crystal & space group & case & theory & remark & result \\
\hline
Al diffusion along the Σ13 (320)[001] symmetric tilt grain boundary in fcc Cu & - & - & PBEsol & the same calculation in r2SCAN missed its lab check & substitutional Al energy relative to the most stable Al site there 0.00 eV; energy of the Al_Cu–v_Cu pair above the most favourable Al configuration there 0.22 eV; E(Al interstitial or interstitialcy) − E(most stable Al state there) 0.28 eV \\
fluorinated α-Al2O3(0001), with 10.2 F per nm² & - & ligand transfer F* + CCl4 → Cl* + CFCl3, which hands Cl to a top Al atom (originally bonded to 2 O and 2 F), 1.37 nm² cell & transition-state theory on rev-vdW-DF2//r2SCAN+rVV10 & r2SCAN+rVV10 missed its lab check on barriers; the starting site has a lower form & log10(rate/s⁻¹) per free site, from the gas at 1 Torr and 150 °C -0.9; log10(rate/s⁻¹) per free site, from the gas at 1 Torr and 250 °C -0.4; log10(rate/s⁻¹) per free site, from the gas at 1 Torr and 350 °C -0.1; log10 k (k in s⁻¹) at 150 °C, starting from the adsorbed state 7.3; log10 k (k in s⁻¹) at 250 °C, starting from the adsorbed state 8.2; log10 k (k in s⁻¹) at 350 °C, starting from the adsorbed state 8.8 \\
Si & - & Cl interstitial paired with a substitutional As atom, net spin 0 μB at charge +2 and 1 μB at charge +1 & HISS & one charge is never the lowest (negative U); the pair isn't bound at some charges; such values missed their lab check & photoluminescence linewidth at 0 K for recombination of a conduction-band electron with the defect in charge state +2 0.11 eV; emission bandwidth at 0 K for hole capture by a center of charge +1 0.21 eV \\
the reaction Ir(CH2CHCH2)(CO)3* → Ir(CH2CCH2)(CO)3* + H* on Ir(211) precovered with 5.5 H per nm² & - & 1.82 nm² cell & harmonic transition-state theory on r2SCAN+rVV10//rev-vdW-DF2 & the same calculation in rev-vdW-DF2 missed its lab check on clean surfaces' barriers; may be too fast, as any rise to the separated fragments isn't counted & log10 of the reactive sticking probability at 300 °C, assuming no blocking by the layer 0.0 \\
amorphous In-Ga-Zn-O (In:Ga:Zn = 2:3:1) & - & O atom (bonded to 3 In and 1 Zn; 3.45 Å from the defect) at an O vacancy (charge +2; the missing O was bonded to 1 In and 2 Ga; nearest metals Ga at 2.2 Å, In at 2.2 Å, Ga at 2.8 Å, Zn at 3.0 Å and In at 3.1 Å) & r2SCAN & such values missed their lab check; a learned potential made the glass & ¹⁷O NMR quadrupolar coupling parameter C_Q -2.12 MHz; EFG asymmetry parameter η 0.50 \\
β-Si3N4 & - & Ti incorporated on the Si sublattice paired with C incorporated on the Si sublattice, net spin 0 μB at charge 0 and 1 μB at charge -1, in a metastable form at charge 0 & HISS & - & ΔQ (0/-1) 0.96 amu^½ Å; peak atomic displacement for the 0/-1 charge-state pair 0.08 Å \\
SiC & F-43m & under a constant hydrostatic pressure of 4 GPa, in tension along [100], other stresses relaxed, stress and strain counted from the hydrostatic state & r2SCAN & - & ρv² of the slowest elastic wave at 30% elongation 18.0 GPa \\
non-crystalline In-Ga oxide of metal composition In:Ga = 1:1 & - & O atom (bonded to 2 In and 1 Ga; 3.31 Å from the defect) at interstitial H (charge -1; as a hydroxyl; nearest metals Ga at 2.5 Å, In at 2.5 Å, In at 2.7 Å, In at 2.7 Å and In at 2.8 Å) & HSE06 on r2SCAN geometries & such values missed their lab check; a learned potential made the glass; it may ionize in a larger cell; metals trap two of the electrons, and in HSE06 such forms are almost never as stable as charge +1; includes a lasting rearrangement of the glass & ¹⁷O NMR quadrupolar coupling parameter C_Q 5.64 MHz \\
hydroxylated monoclinic HfO2(-111), with 2.3 terminal OH and 2.3 bridging OH per nm² & - & band of the bend of OH bonded to Hf (one mode per cell) at the reacting site before the step O-H* + Si(nPr)Cl3 → O-Si(nPr)Cl2* + HCl, 1.3 nm² cell & r2SCAN+rVV10 & such values missed their lab check in r2SCAN+rVV10 & harmonic vibrational frequency 693 1/cm \\
the reaction Ni(CH2CHCH2)2(g) + 3 [Al(CH3)2Cl]2(g) + 5/2 H2(g) → NiAl(s) + 2 Al(CH2CHCH2)(CH3)2(g) + 3 Al(CH3)Cl2(g) + 5 CH4(g) & - & - & CCSD(T) with measured sublimation enthalpies and rev-vdW-DF2's formation energy of the solid & - & ΔH_298K for the reaction -0.23 eV \\
AlN & - & Li incorporated on the Al sublattice, charge +1, spin 3/2, about C3v symmetry, nucleus: Al with 4 N at 1.87 to 1.92 Å, 1.92 Å from the atom with the most spin, mean of 3 alike & DD-PBE0 on HSE06 geometries & the isotropic part lacks core polarization & ²⁷Al isotropic hyperfine coupling constant -8.02 MHz; ²⁷Al anisotropic hyperfine constant b (A∥ = a + 2b) 0.65 MHz \\
gas-phase protolysis MnCp2 + HCOOH → Mn(HCOO)Cp + CpH & - & - & ωB97M-V//ωB97X-D3(BJ) & - & κ_Eck at 100 °C for the highest-lying TS 1; κ_Eck at 200 °C for the highest-lying TS 1; κ_Eck at 300 °C for the highest-lying TS 1; κ_Eck at 400 °C for the highest-lying TS 1 \\